First-principles data

Task: estimate the ωB97M-V//r2SCAN+rVV10 result for the reaction O-H* + SiH2I2 → O-SiH2I* + HI on OH-terminated amorphous SiO2 (4.1 OH nm⁻²) (1.45 nm² surface unit cell) (remark: r2SCAN+rVV10 missed its lab check on barriers; one patch of a glass that a learned potential made; the slab has a lower form).
Answer: activation barrier relative to the adsorbed state 0.98 eV and apparent barrier (transition state vs. separated reactants) 0.23 eV

Q: What does HSE06-D3(BJ)//r2SCAN+rVV10 give for the reaction SiHCl3(g) → SiHCl2* + Cl* (dissociative adsorption) at two neighbouring atoms of a step's edge (bare Si and bare Si) on otherwise H-saturated Si(001)(2×1) containing SB steps without rebonding (surface cell area 4.73 nm²) (remark: r2SCAN+rVV10 missed its lab check on barriers; a higher saddle may lie on the way; a spin crossing wasn't calculated)?
A: The Ea from the adsorbed state is 0.57 eV, the apparent activation energy (TS relative to the separated reactants) is -0.01 eV, the barrier for the reverse reaction is 2.62 eV and the energetic span δE, max(Ej − Ei) with state j after state i is 0.57 eV.

Q: What does HSE06-D3(BJ)//r2SCAN+rVV10 give for the reaction O-H* + Hf(NEtMe)4 → O-Hf(NEtMe)3* + HNEtMe (first ligand exchange) on hydroxylated (0001) surface of α-Al2O3 with a bridging OH density of 15.3 nm⁻² (surface cell area 1.37 nm²) (remark: r2SCAN+rVV10 missed its lab check on barriers)?
A: The Ea from the adsorbed state is 0.48 eV, the apparent activation energy (TS relative to the separated reactants) is -0.96 eV and the reverse barrier from the adsorbed products is 0.01 eV.

Q: What does rev-vdW-DF2//r2SCAN+rVV10 give for the reaction AsH3(g) → AsH2* + H* (dissociative adsorption; AsH2 goes to the In atom and H to the P atom) at two bonded surface atoms (bare In and bare P) on clean (110) InP (1.47 nm² surface cell) (remark: r2SCAN+rVV10 missed its lab check on barriers)?
A: The activation energy Ea measured from the adsorbed state is 1.02 eV, the ΔE‡ relative to separated reactants is 0.49 eV and the activation energy of the backward reaction is 1.40 eV.

Q: What does HSE06-D3(BJ)//r2SCAN+rVV10 give for the reaction O-[C4H12NSi]* + Hf(NEtMe)4 → O-Hf(NEtMe)3* + [C4H12NSi]NEtMe (Hf(NEtMe)4 = tetrakis(ethylmethylamido)hafnium) at a full inhibitor layer of bis(dimethylamino)dimethylsilane (bound by SiMe2(NMe2)2 + H* → SiC4H12N* + C2H7N; 1.7 per nm²), less one molecule per cell, on amorphous HfO2 with 6.7 OH per nm² (1.19 nm² cell) (remark: not checked against measurements; crowded by its periodic images; from a constrained structure, not a true saddle; one patch of a glass that a learned potential made)?
A: The activation barrier relative to the adsorbed state is 1.45 eV.

Q: What does r2SCAN+rVV10 give for the reaction SiHCl(g) → SiHCl* (addition to dangling bonds; the Si atom bridges the two sites) at the two atoms of one dimer (bare Ge and bare Ge) on clean Si(001)-2×1 (2.36 nm² cell) (remark: this method missed its lab check on barriers; no saddle was found)?
A: The E_act, measured from the start of the reaction coordinate is 0.00 eV.

Task: estimate the rev-vdW-DF2//r2SCAN+rVV10 result for the reaction C (second layer) + Si (top layer) → C (top layer) + Si (second layer) (direct exchange between the top two layers; the two bonded atoms swap places directly, with no adatom or vacancy to help) on clean Si(001)-2×1, strained by +1.5% in its plane (2.44 nm² cell) (remark: not checked against measurements).
Answer: energy barrier measured from an intermediate 1.54 eV, barrier for the reverse reaction 1.98 eV and energetic span δE, max(Ej − Ei) with state j after state i 1.54 eV

Task: estimate the rev-vdW-DF2//r2SCAN+rVV10 result for the reaction Ge (adatom) + Al (top layer) → Ge (top layer) + Al (adatom) (an adatom's exchange into the top layer) on clean AlN (11-20) facet (surface cell area 1.07 nm²) (remark: not checked against measurements; a higher saddle may lie on the way).
Answer: E_act 2.53 eV and barrier for the reverse reaction 1.39 eV

Task: estimate the rev-vdW-DF2//r2SCAN+rVV10 result for the reaction Hf(NO3)4 → Hf(NO3)3* + NO3* (with one of the surface's OH pulled off it and onto the Hf) on OH-terminated amorphous Ta2O5 (4.7 OH nm⁻²) (1.27 nm² surface unit cell) (remark: r2SCAN+rVV10 missed its lab check on barriers; one patch of a glass that a learned potential made; the slab has a lower form).
Answer: activation barrier relative to the adsorbed state 1.35 eV and apparent barrier (transition state vs. separated reactants) -0.68 eV

Q: What does optB88-vdW//r2SCAN+rVV10 give for the reaction MoOCl4 → MoCl4* + O* at a full inhibitor layer of acetylacetone (enol) (bound by Hacac → C5H7O2* + ½ H2; 3.3 per nm²) on bare Mo(110) (1.54 nm² cell) (remark: not checked against measurements; from a constrained structure, not a true saddle; the adsorbed precursor is ionized, so this holds only at about one per cell; the inhibitors move aside, over an unknown barrier)?
A: The activation barrier relative to the adsorbed state is 1.48 eV.

Q: What does optB88-vdW//r2SCAN+rVV10 give for the reaction O-H* + Mo(NtBu)2(NMe2)2 → O-Mo(NtBu)2(NMe2)* + HNMe2 (Mo(NtBu)2(NMe2)2 = bis(tert-butylimido)bis(dimethylamido)molybdenum) on β-Si3N4(0001) with 6.0 OH/nm² and 6.0 NH/nm² (1.50 nm² surface unit cell) (remark: r2SCAN+rVV10 missed its lab check on barriers; a lower path may exist; the saddle may be that of another motion; the slab has a lower form)?
A: The activation barrier relative to the adsorbed state is 0.01 eV and the apparent barrier (transition state vs. separated reactants) is -1.29 eV.

Task: estimate the PBE0-D3(BJ) on r2SCAN+rVV10 geometries result for the reaction In-O + H2O → In-OH + H-O of one molecule with one In-O bond in InGaZnO4 glass (for one 2.12 Å bond chosen for a low-energy transition state, attacked In bonded to 6 O, leaving O bonded to 1 Zn and 2 In at 116° and 138° to that bond) (remark: barely checked against measurements; a learned potential made the glass; other bonds change too; probably about 0.2 eV too low, to judge by coupled cluster on molecules; the search is unsure in glasses with a metal; includes the molecule's move from another atom, where it may react more easily; the attacked bond doesn't fully break).
Answer: activation energy Ea from the lowest-energy pre-reaction state at the bond 0.13 eV

Q: What does RPBE//r2SCAN+rVV10 give for the etch step (*Ge)3GeCl + MeOH(g) → (*Ge)3Ge(OCH3) + HCl(g) (MeOH replacing Cl) on (111)-oriented germanium in which every top surface atom carries one Cl atom (1.25 nm² supercell) (remark: r2SCAN+rVV10 missed its lab check on barriers)?
A: The Ea (from the adsorbed state) is 1.89 eV, the E(TS) − E(separated reactants) is 1.99 eV, the reverse barrier from the adsorbed products is 1.22 eV and the overall reaction barrier, taken as the greatest climb from any state to a later one on the energy profile including desorption is 1.99 eV.

Q: What does r2SCAN on r2SCAN+rVV10 geometries give for the reaction Si-O + H2O → Si-OH + H-O of one molecule with one Si-O bond in ZrSiO4 glass (attack on Si with 4 O ligands, at one bond of length 1.67 Å selected for a low TS, leaving O attached to 1 Si and 2 Zr at 98° and 105° relative to the bond) (remark: barely checked against measurements; a learned potential made the glass; other bonds change too; probably about 0.2 eV too low, to judge by coupled cluster on molecules; the search is unsure in glasses with a metal; includes the molecule's move from another atom, where it may react more easily)?
A: The activation energy Ea from the lowest-energy pre-reaction state at the bond is 0.71 eV.

Q: What does HSE06-D3(BJ)//r2SCAN+rVV10 give for the reaction SiH3CH3(g) → SiH2CH3* + H* (dissociative adsorption; SiH2CH3 goes to the P atom and H to the Si atom) at the two atoms of one dimer (bare Si and bare P) on clean Si(001)-(2×1) surface (surface cell area 2.36 nm²) (remark: r2SCAN+rVV10 missed its lab check on barriers; its electronic state is in doubt)?
A: The Ea from the adsorbed state is 0.23 eV, the apparent activation energy (TS relative to the separated reactants) is -0.10 eV, the barrier for the reverse reaction is 1.71 eV and the energetic span δE, max(Ej − Ei) with state j after state i is 0.23 eV.

Task: estimate the r2SCAN+rVV10 result for the etch step NF3(g) → F (on 2 Cu) + NF2 (on 2 Cu) (NF3 breaking its N-F bond) on clean Cu(110) (surface unit cell of 1.08 nm²) (remark: not checked against measurements).
Answer: Ea from the adsorbed state 0.08 eV, energy of the transition state relative to the isolated reactants -0.28 eV, reverse activation barrier, Ea,rev 2.67 eV and highest overall barrier between any state and a later state on the energy profile 0.08 eV

Q: What does PBE0-D3(BJ) on r2SCAN+rVV10 geometries give for the reaction Si-O + H2O → Si-OH + H-O of one molecule with one Si-O bond in Al2SiO5 glass (average of 3 typical bonds) (remark: barely checked against measurements; a learned potential made the glass; probably about 0.2 eV too low, to judge by coupled cluster on molecules; the search is unsure in glasses with a metal; at some sites the attacked bond doesn't fully break; includes the molecule's move from another atom, where it may react more easily; at some sites a higher saddle may lie on the way)?
A: The activation energy Ea from the lowest-energy pre-reaction state at the bond is 2.35 eV.

Q: What does rev-vdW-DF2//r2SCAN+rVV10 give for the reaction AsH3(g) → AsH2* + H* (dissociative adsorption; AsH2 goes to the Ga atom and H to the As atom) at the two atoms of one dimer (bare Ga and bare As) on clean c(4×4)α-reconstructed GaAs(001) surface (the block's central dimer, A_cell = 1.28 nm²) (remark: r2SCAN+rVV10 missed its lab check on barriers)?
A: The Ea from the adsorbed state is 1.15 eV, the apparent activation energy (TS relative to the separated reactants) is 0.66 eV and the barrier for the reverse reaction is 1.15 eV.

Task: estimate the r2SCAN+rVV10 result for the reaction InMe3 → C3H8In* + H* (by C-H scission, with the H going to the surface's N; InMe3 = trimethylindium) on pristine (100) surface of TiN (1.16 nm² surface unit cell) (remark: this method missed its lab check on barriers).
Answer: activation barrier relative to the adsorbed state 1.29 eV and apparent barrier (transition state vs. separated reactants) -0.19 eV

Q: What does r2SCAN on r2SCAN+rVV10 geometries give for the reaction Ge-O + HF → Ge-F + H-O of one molecule with one Ge-O bond in GeO2 glass (single 1.76 Å bond picked for low TS energy, attacked Ge 4-fold coordinated by O, leaving O 2-fold coordinated by Ge, bond angle at that O 110°) (remark: barely checked against measurements; a learned potential made the glass; other bonds change too; probably about 0.2 eV too low, to judge by coupled cluster on molecules; the attacked bond doesn't fully break)?
A: The activation energy Ea from the lowest-energy pre-reaction state at the bond is 0.64 eV.